First-principles data

Compound; System; Theory; Remark; Result
hydroxylated α-cristobalite SiO2(101) (4.9 single silanols/nm²); "reaction O-[C3H9Si]* + MoCl5 → O-MoCl4* + [C3H9Si]Cl at a full inhibitor layer of (dimethylamino)trimethylsilane (bound by SiMe3(NMe2) + H* → SiC3H9* + C2H7N; 2.5 per nm²), 1.63 nm² cell"; HSE06-D3(BJ)//r2SCAN+rVV10; not checked against measurements; "reaction energy to the adsorbed products, relative to the separated reactants 0.05 eV; overall reaction energy, separated reactants to separated products -0.20 eV"
bare Ru(0001); methanesulfonic acid adsorbed, 1.01 nm² cell, gas at 10 Pa; transition-state theory on optB88-vdW//r2SCAN+rVV10; "not checked against measurements; a lower, reacted state exists"; log10 of the equilibrium fractional coverage by the intact molecule at 250 °C, ignoring reactions -4.5
bare W(110); "reaction MoCp2H2 → C10H11Mo* + H* (by C-H scission; MoCp2H2 = bis(cyclopentadienyl)dihydridomolybdenum) at a full inhibitor layer of butanethiol (bound by BuSH → C4H9S* + ½ H2; 6.1 per nm²), less one molecule per cell,, 1.48 nm² cell, gas at 10 Pa"; transition-state theory on rev-vdW-DF2//r2SCAN+rVV10; "not checked against measurements; an unconfirmed saddle; the inhibitors move aside, over an unknown barrier; the reference layer relaxed to a lower form; with estimated vibrations"; "Arrhenius Ea of the reaction from the adsorbed state at 250 °C 1.04 eV; decadic logarithm of the rate coefficient in s⁻¹ for reaction out of the adsorbed state at 250 °C 2.2; lg(k_rev/s⁻¹), T = 250 °C 8.5; log10 of the probability of reaction per gas-surface collision at 250 °C -11.5"
amorphous HfO2 surface with 6.7 F atoms per nm²; methoxo(methyl)bis(methylcyclopentadienyl)hafnium adsorbed, 1.19 nm² cell; r2SCAN+rVV10; "one patch of a glass that a learned potential made; the slab has a lower form"; "change in the cell's dipole moment on adsorption (positive if its positive end points outward) 0.90 e Å; ZPE correction to the adsorption energy 0.08 eV; entropy of adsorption in the harmonic approximation at 250 °C and 1 bar -243 J/(mol K)"